β-Si3N4(0001) with a mixed termination of 6.0 NH2 nm⁻² and 6.0 NH nm⁻², etch step (*N)2(*NH)SiF + PF5(g) → (*N)2SiF2···*NH(PF4) (PF5 adding across the Si-N back bond (to *NH)), computational cell spanning 1.50 nm² in the surface plane / r2SCAN+rVV10 (remark: other bonds change too; the saddle covers only a later part of the step; charges from the smooth valence density) / net atomic charge of the reacting Si in the TS from Bader analysis 3.15 e / net atomic charge of the reacting N in the TS from Bader analysis -1.86 e / net atomic charge of the reacting P in the TS from Bader analysis 3.73 e / net atomic charge of the reacting F in the TS from Bader analysis -0.85 e
(-111) TB in monoclinic ZrO2 / r2SCAN meta-GGA (remark: not checked against measurements; may depend on the cell's size) / GB energy 0.850 J/m2 / grain boundary excess volume per unit area -0.06 Å
amorphous In-Ga-Zn-O (In:Ga:Zn = 1:3:6), Zn atom (bonded to 4 O at 1.93 to 2.07 Å), no defects, quench #3 / LAK on r2SCAN geometries (remark: such values missed their lab check; a learned potential made the glass) / ⁶⁷Zn C_Q 16.8 MHz
non-crystalline InGaZnO4 formed by cooling at 270 kelvin per picosecond, Ga atom (bonded to 4 O; 3.47 Å from the defect) at an O vacancy holding two H (charge +2; as one H on metal and a hydroxyl; the missing O was bonded to 2 In and 2 Zn; nearest metals Zn at 1.7 Å, Zn at 1.9 Å, In at 2.9 Å, In at 3.4 Å and Ga at 3.5 Å) / HSE06 on r2SCAN geometries (remark: such values missed their lab check; a learned potential made the glass; includes a lasting rearrangement of the glass) / nuclear quadrupole coupling constant C_Q of ⁷¹Ga -7.7 MHz
gaseous nacnac⁺, rearranged, cation of: the neutral radical of the N,N'-dimethyl-2,4-pentanediiminato ligand / ωB97M-V//ωB97X-D3(BJ) / GS spin multiplicity 1
orthorhombic HfAl (space group Cmcm), Al-rich by 0.2 at.% / PBEsol + transition-state theory with r2SCAN vibrations (remark: the same calculation in r2SCAN missed its lab check on diffusion in compounds; a lower path may exist) / E_a(D_f.u., ∥ b, 300 °C) for net transport of whole formula units, non-tracer 4.12 eV / log10[D_f.u. (cm² s⁻¹)] for net mass transport, not tracer diffusion, at 100 °C, ∥ b -57.4 / log10[D_f.u. (cm² s⁻¹)] for net mass transport, not tracer diffusion, at 300 °C, ∥ b -38.2 / log10[D_f.u. (cm² s⁻¹)] for net mass transport, not tracer diffusion, at 400 °C, ∥ b -32.8
HNCO adsorbed on the α-cristobalite SiO2 (101) surface (4.9 single silanols nm⁻²), coverage 0.61 per nm², reacted: CH2NO2 (with OH from the surface, on Si) / ωB97M-V//r2SCAN+rVV10 (remark: the same calculation in r2SCAN+rVV10 missed its lab check; other products may be lower) / reaction energy for chemisorption from the gas, with reaction at the surface (negative = exothermic) -0.64 eV
free pair of neutral nickel and tantalum atoms, lowest electronic state found, relative to the separated-atom limit / scalar-relativistic Hartree-Fock (remark: not checked against measurements) / interaction potential at an internuclear distance of 0.8 Å 394.1 eV / interaction potential at an internuclear distance of 0.9 Å 228.2 eV
gaseous ZnMe(SiCl3), name: methyl(trichlorosilyl)zinc / ωB97X-D3(BJ) / charge on the Zn atom from Hirshfeld population analysis (HPA) 0.45 e / methyl ligand charge (Hirshfeld) -0.22 e / Hirshfeld charge on the trichlorosilyl ligand -0.23 e
clean Mo(110), reaction Ru(EtCp)2 → Ru(EtCp)* + EtCp* (Ru(EtCp)2 = bis(ethylcyclopentadienyl)ruthenium) at a full inhibitor layer of butanethiol (bound by BuSH → C4H9S* + ½ H2; 5.9 per nm²), cell footprint 1.54 nm² / optB88-vdW//r2SCAN+rVV10 (remark: not checked against measurements; from a constrained structure, not a true saddle; the inhibitors move aside, over an unknown barrier) / saddle-point energy relative to the isolated reactants 8.04 eV / ΔE‡ (from the adsorbed state) 8.70 eV / ΔE_TS, inhibited minus uninhibited surface, each at its best site 10.22 eV
diamond cubic elemental silicon, complex formed by interstitial O and N on a lattice site (O_{i}–N_{Si}), charge -1, atom: Si with 1 O at 1.62 Å, 1 N at 1.78 Å and 2 Si at 2.34 to 2.43 Å, 1.6 Å from the defect / PBEsol ΔSCF on r2SCAN geometries (remark: such values missed their lab check; one k-point can split like atoms by about 0.3 eV; the frozen core may make Si's shifts 10 to 20% too large) / Si 2p core-level shift (CLS) referenced to the ideal bulk crystal 1.03 eV
hydroxylated α-Al2O3(0001) (15.3 bridging OH/nm²), intact adsorbed ZrI4, areal coverage of 0.73 per square nanometer / r2SCAN on r2SCAN+rVV10 geometries / vacuum level (VL) shift due to the adsorbate, referenced to the adsorbate-free surface 2.07 eV
one Co atom on free-standing monolayer 1T-ZrS2 with two S vacancies, one in each face and as close as they can be, where it lands / r2SCAN+rVV10 (remark: this method missed its lab check) / out-of-plane distance from the center plane of the sheet 1.01 Å
*CH3C(CH3)OH → *CH3C(CH2)OH + *H over Ru(0001) / r2SCAN+rVV10//rev-vdW-DF2 (remark: not checked against measurements) / ΔE_r (each adsorbed species calculated separately) -0.63 eV
*CH3OH → *CH3O + *H over Co(0001) / harmonic transition-state theory on optB88-vdW//rev-vdW-DF2 (remark: the same calculation in rev-vdW-DF2 missed its lab check on barriers) / log10(k_f/s⁻¹) at 200 °C 5.9 / log10(k_f/s⁻¹) at 300 °C 7.1 / log10(k_f/s⁻¹) at 400 °C 8.0 / log₁₀(k_−1/s⁻¹), reverse step, per site with θ = 1 for each reacting adsorbate, T = 300 °C 0.5 / log10 of the reactive uptake coefficient per gas-surface collision at T = 300 °C -3.8
free pair of neutral bromine and rhodium atoms, lowest electronic state found, relative to the separated-atom limit / scalar-relativistic LDA (remark: not checked against measurements) / interaction potential at an internuclear distance of 0.9 Å 284.4 eV / interaction potential at an internuclear distance of 1 Å 174.9 eV / interaction potential at an internuclear distance of 1.1 Å 107.1 eV / interaction potential at an internuclear distance of 1.2 Å 65.08 eV / interaction potential at an internuclear distance of 1.3 Å 39.09 eV / interaction potential at an internuclear distance of 1.4 Å 22.77 eV
first intermediate in the aqueous cleavage of the Si-C bond of SiF3-CH3 (a cluster model of a low-k organosilicate) by water (helped by ethylenediamine), 3 further explicit waters, etchant at 1 mol/L, associative path; at this point: adduct / ωB97M-V/SMD//B3LYP-D4 / Si–C(leaving group) Wiberg bond index 0.77 / IAO atomic charge at the Si centre 1.90 e / charge of the departing C atom in the intrinsic atomic orbital basis -0.94 e / Wiberg bond order (WBO) of the new silicon–oxygen bond 0.70
Re3Ge7 (space group Cmcm), r2SCAN structure, axes a < b < c / LAK / areal ballistic conductance for transport normal to the (111) plane 0.149 ×10¹⁵ S/m²
gas-phase reaction AlH2(N(CH3)2) → AlH2 + N(CH3)2 / RPBE//PBE0-D3(BJ) (remark: not checked against measurements) / reaction enthalpy at 298 K 343.3 kJ mol⁻¹
antipolar orthorhombic (Pbca) ZrO2 co-doped with 12.5 cat.% Lu and 12.5 cat.% Ta, cell and ions relaxed to zero stress, single Zr24Lu4Ta4O64 SQS cell / r2SCAN+rVV10 / cell volume divided by the number of cation sites 33.57 Å3
solid Sm(C2H12B2N)3 (C2H12B2N has SMILES [BH3-][N+]([BH3-])(C)C), one-dimensional polymer, space group P21/c, primitive-cell Z = 4 / rev-vdW-DF2 / ρ 1.389 g/cm3 / lattice repeat distance along the unique axis 9.975 Å
monoclinic HfO2 (space group P21/c), C on O's site next to Si on Hf's site, in its lowest form at each charge / DD-r2SCAN (remark: not checked against measurements) / lowest principal value of the elastic dipole tensor for q = +2, E_F = E_VBM (positive = expansive) -10.4 eV / elastic dipole tensor, middle principal component, q = +2, E_F at VBM, positive if the defect expands the lattice -4.3 eV / maximum eigenvalue of the elastic dipole tensor P_ij for q = +2 and E_F = E_VBM (positive = expansive) 4.6 eV
Si0.5Ge0.5(100)-(2×1), with one H on each dimer atom versus amorphous HfO2 with 6.7 OH per nm², initial uptake of tetrakis(dimethylamido)hafnium after the inhibitor butanethiol (100 Pa; a layer with a one-molecule gap in each cell wherever it stays), 10 Pa precursor partial pressure / transition-state theory on r2SCAN+rVV10 (no better than guessing on published processes) (remark: this method missed its lab check on sticking probabilities; first steps on ideal surfaces, not a film's selectivity; one patch of a glass that a learned potential made; this approach missed its lab check on selectivity; uptake on H-terminated SiGe may be too low; uptake on HfO2 is rough) / log10 of the uptake rate on H-terminated SiGe over that on HfO2 (150 °C) -2.8 / log10 of the uptake rate on H-terminated SiGe over that on HfO2 (250 °C) -3.3
sinoite (disilicon dinitride oxide), interstitial H (H_{i}), minimum-energy configuration at every charge state / DD-r2SCAN (remark: not checked against measurements) / (1+/1-) level relative to the valence band maximum 4.72 eV / dε(+1/-1)/dP, referenced to the VBM 28 meV/GPa / pressure coefficient of E_C − ε(+1/-1) 36 meV/GPa